amorphous Ga-Zn mixed oxide with a molar Ga-to-Zn ratio of 1:2, Zn atom (bonded to 4 O; 3.46 Å from the defect) at interstitial H (charge +1; as a hydroxyl; nearest metals Zn at 2.3 Å, Zn at 2.4 Å, Ga at 2.5 Å, Zn at 2.5 Å and Zn at 2.5 Å) by HSE06 on r2SCAN geometries (remark: such values missed their lab check; a learned potential made the glass) => ⁶⁷Zn NQCC (C_Q) 5.7 MHz
amorphous Ga-Zn mixed oxide with a molar Ga-to-Zn ratio of 1:5, Zn atom (neighbours O at 2.00 and 2.08 Å; H at 1.72 Å; nearest metal Zn at 2.65 Å; 1.62 Å from the defect) at an O vacancy holding one H (charge -1; as H on metal; the missing O was bonded to 4 Zn; nearest metals Zn at 1.6 Å, Zn at 1.8 Å, Zn at 1.8 Å, Zn at 2.5 Å and Zn at 3.4 Å) by LAK on r2SCAN geometries (remark: such values missed their lab check; a learned potential made the glass; metals trap two of the electrons, and in HSE06 such forms are almost never as stable as charge +1) => ⁶⁷Zn NQCC (C_Q) -13.2 MHz, EFG asymmetry parameter η 0.62
amorphous In-Zn mixed oxide with a molar In-to-Zn ratio of 1:1, Zn atom (bonded to 4 O at 1.92 to 2.04 Å), non-defective cell, melt-quench realization 6 by r2SCAN with semicore states (remark: such values missed their lab check; a learned potential made the glass) => ⁶⁷Zn NQCC (C_Q) 29.5 MHz
amorphous In-Zn mixed oxide with a molar In-to-Zn ratio of 1:3, Zn atom (bonded to 4 O; 3.86 Å from the defect) at an O vacancy (charge 0; the missing O was bonded to 2 In and 1 Zn; nearest metals Zn at 1.2 Å, In at 1.9 Å, In at 2.1 Å, Zn at 3.2 Å and Zn at 3.4 Å) by HSE06 on r2SCAN geometries (remark: such values missed their lab check; a learned potential made the glass) => ⁶⁷Zn NQCC (C_Q) -22.4 MHz
amorphous In-Zn mixed oxide with a molar In-to-Zn ratio of 1:2, Zn atom (bonded to 4 O; 3.33 Å from the defect) at interstitial H (charge +1; as a hydroxyl; nearest metals Zn at 2.2 Å, Zn at 2.5 Å, In at 2.6 Å, In at 2.6 Å and In at 2.8 Å) by LAK on r2SCAN geometries (remark: such values missed their lab check; a learned potential made the glass) => ⁶⁷Zn NQCC (C_Q) -8.6 MHz
amorphous indium gallium zinc oxide with an atomic ratio of In:Ga:Zn = 2:1:3, Zn atom (bonded to 4 O at 1.86 to 2.03 Å), non-defective cell, melt-quench realization 3 by LAK on r2SCAN geometries (remark: such values missed their lab check; a learned potential made the glass) => ⁶⁷Zn NQCC (C_Q) 25.7 MHz
amorphous In-Zn mixed oxide with a molar In-to-Zn ratio of 1:5, Zn atom (neighbours O at 1.98, 1.98 and 2.00 Å; H at 1.69 Å; nearest metal Zn at 2.92 Å; 1.69 Å from the defect) at an O vacancy holding two H (charge +2; as one H on metal and a hydroxyl; the missing O was bonded to 2 In and 2 Zn; nearest metals Zn at 1.9 Å, Zn at 1.9 Å, In at 2.6 Å, In at 2.9 Å and Zn at 3.3 Å) by r2SCAN (remark: such values missed their lab check; a learned potential made the glass) => ⁶⁷Zn NQCC (C_Q) 6.3 MHz, EFG asymmetry parameter η 0.28
amorphous indium gallium zinc oxide with an atomic ratio of In:Ga:Zn = 1:3:6, Zn atom (bonded to 4 O; to 5 O without the defect; 2.76 Å from the defect) at an O vacancy (charge +2; the missing O was bonded to 1 Ga and 3 Zn; nearest metals Zn at 2.0 Å, Zn at 2.0 Å, Ga at 2.2 Å, Zn at 2.8 Å and Ga at 3.0 Å) by r2SCAN (remark: such values missed their lab check; a learned potential made the glass; includes a lasting rearrangement of the glass) => ⁶⁷Zn NQCC (C_Q) 21.3 MHz, EFG asymmetry parameter η 0.39
amorphous Ga-Zn mixed oxide with a molar Ga-to-Zn ratio of 2:1, Zn atom (bonded to 4 O; 3.71 Å from the defect) at an O vacancy (charge +2; the missing O was bonded to 2 Ga and 1 Zn; nearest metals Zn at 2.6 Å, Zn at 3.0 Å, Ga at 3.1 Å, Ga at 3.2 Å and Ga at 3.6 Å) by HSE06 on r2SCAN geometries (remark: such values missed their lab check; a learned potential made the glass; the sign means little, as η is near 1) => ⁶⁷Zn NQCC (C_Q) -12.7 MHz
amorphous Ga-Zn oxide (Ga:Zn = 1:1), Zn atom (bonded to 4 O; 3.50 Å from the defect) at an O vacancy holding two H (charge 0; as two H on metals; the missing O was bonded to 2 Ga and 1 Zn; nearest metals Ga at 1.8 Å, Ga at 1.9 Å, Zn at 2.4 Å, Zn at 2.6 Å and Ga at 3.4 Å) by r2SCAN (remark: such values missed their lab check; a learned potential made the glass; includes a lasting rearrangement of the glass) => ⁶⁷Zn NQCC (C_Q) 14.0 MHz, EFG asymmetry parameter η 0.56
amorphous InGaZnO4 of low density (5.24 g/cm³), Zn atom (bonded to 5 O; 3.69 Å from the defect) at an O vacancy holding one H (charge -1; as H on metal; the missing O was bonded to 2 In and 1 Zn; nearest metals In at 1.5 Å, In at 1.8 Å, Zn at 2.1 Å, Ga at 3.3 Å and Zn at 3.5 Å) by HSE06 on r2SCAN geometries (remark: such values missed their lab check; a learned potential made the glass; it may ionize in a larger cell; metals trap two of the electrons, and in HSE06 such forms are almost never as stable as charge +1) => ⁶⁷Zn NQCC (C_Q) -28.6 MHz